SevenNet-l3i5 (machine-learned potential) predicts that PdAuAg [I4mm] has an elastic constant C44 of 52.13 GPa, a Poisson's ratio (Voigt–Reuss–Hill average) of 0.383, a longitudinal sound speed in the polycrystalline material of 3.592 km s⁻¹, an isotropic aggregate V_S of 1.565 km s⁻¹ and a θ_D from the mean sound velocity of 204.3 K.
HSE06 predicts that NaTe [P6₃/mmc] has a calculated band gap of 0.0 eV.
PBEsol gives RbVN₂ [Fd3̄m] a Hill-averaged shear modulus G_H of 37.05 GPa, a Hill-averaged Young's modulus of 100.0 GPa, an elastic constant C11 of 141.2 GPa, an elastic constant C12 of 96.18 GPa, an elastic constant C44 of 51.71 GPa and a Poisson's ratio (Voigt–Reuss–Hill average) of 0.350.
HSE06 gives GaNbO₄ [Cmcm] (in the LuNbO₄ lattice) a calculated band gap of 4.6 eV.